{"compound": "Ti2Nb3CN4", "space_group": "#71", "system": "(010) in-plane biaxial strain of +1.2%", "method": "PET-OMAD-S (machine-learned potential)", "elastic strain energy [meV/atom]": 5.737, "mean in-plane stress σ∥ (positive = tensile) [GPa]": 7.231}
{"compound": "Ga2AlN2As", "space_group": "P3m1", "method": "DFT-PBE", "average volume per atom [Å^3/atom]": 14.8}
{"compound": "BaPbSn2O6", "space_group": "#38", "system": "(100) in-plane biaxial strain of -4.5%", "method": "HSE06@PBE", "calculated E_gap [eV]": 3.19}
{"compound": "SnPtSe2S2", "system": "2D form, isotropic in-plane strain of +3%", "method": "HSE06@PBE", "ionization potential [eV]": 6.16}
{"compound": "PtCu6", "space_group": "R-3m", "system": "at 10 GPa", "method": "DFT (r2SCAN)", "average volume per atom [Å^3/atom]": 11.7}
{"compound": "cubic K3Sb", "space_group": "Fm-3m", "method": "GW (G0W0 from LDA)", "calculated minimum direct band gap [eV]": 1.794, "lab value": "band gap 1.4 eV (cubic, p-type)"}
{"compound": "LiAuTa2O6", "space_group": "#146", "method": "DFT (r2SCAN)", "conduction-band effective mass [m₀]": 1.34}
{"compound": "TiWCB", "space_group": "R3m", "method": "DFT-PBEsol", "volumetric mass density [g/cc]": 10.10, "average nearest-neighbor distance [Å]": 2.174, "a-axis lattice constant [Å]": 3.080, "c-axis length [Å]": 15.28, "average nearest-neighbor distance at the 6-coordinate B site [Å]": 2.209}
{"compound": "ErNiBi", "space_group": "#216", "system": "lattice fixed to that of ScNiBi", "method": "DFT (r2SCAN)", "magnetization M [μB/atom]": 1.00}
{"compound": "Sn3GeO8", "space_group": "#12", "system": "(010) in-plane biaxial strain of +1.5%", "method": "DFT-PBEsol", "average volume per atom [Å^3/atom]": 11.7}
{"compound": "Fe2CoPd", "space_group": "P4/mmm", "method": "DFT (LDA)", "D(E) averaged from about 0.2 eV below to about 0.2 eV above EF [states/eV per atom]": 0.854, "average vF [10⁵ m/s]": 3.016, "spin polarization near the Fermi level [%]": -57.21, "maximum local spin moment [μB]": 2.696}
{"compound": "wurtzite zinc sulfide", "space_group": "#186", "system": "+1% axial strain along [0001] at fixed cross-section", "method": "DFT-PBE", "minimum optical phonon frequency ω_min at the Γ point (imaginary modes negative) [1/cm]": 68.04, "mean high-frequency relative permittivity": 5.858, "orientationally averaged refractive index in the long-wavelength limit": 2.420, "double refraction (ne − no)": 0.031, "lab value": "unstrained ZnS (phase not stated): electronic permittivity 5.13 (single crystal, square of refractive index extrapolated to long wavelength, prism refraction), refractive index 2.356 (Ag-activated); unstrained ZnS (wurtzite, P63mc): size of the birefringence 0.02"}